DFT-HSE06 run on interstitial H near the interface of amorphous SiO2 on β-Ga2O3(010), 1.6 Å into the amorphous SiO2 from interface 2, bonded to 1 O at charge +1, bonded to 1 Ga at charge -1 (remark: one site in one model; a metastable level; includes a wider rearrangement of the stack; the H stays a proton, with its electrons on the stack's own atoms; its depth differs with its charge; this method missed its lab check; includes rebonding) finished: vertical level above valence band of β-Ga2O3 (charge 0 to -1) = 5.08 eV, lattice relaxation energy following the vertical 0 → -1 transition = 2.70 eV, vertical level above valence band of β-Ga2O3 (charge -1 to 0) = 0.58 eV, lattice relaxation energy following the vertical -1 → 0 transition = 1.81 eV, ΔQ between the relaxed geometries of charge states 0 and -1 = 15.4 amu^½ Å